First-principles data

| crystal | system | theory | result |
|---|---|---|---|
| In + Ta system (two neutral atoms in free space) | lowest-energy electronic solution found | scalar-relativistic r2SCAN | highest occupied orbital energy (0.4 Å apart) -4.64 eV; highest occupied orbital energy (0.45 Å apart) -4.35 eV; highest occupied orbital energy (0.5 Å apart) -3.99 eV; highest occupied orbital energy (0.6 Å apart) -3.78 eV; highest occupied orbital energy (0.7 Å apart) -4.35 eV; highest occupied orbital energy (0.8 Å apart) -3.81 eV |
| an isolated pair of neutral Ca and Se atoms | lowest electronic state found | scalar-relativistic r2SCAN | highest occupied orbital energy (2 Å apart) -4.20 eV; highest occupied orbital energy (2.2 Å apart) -4.48 eV |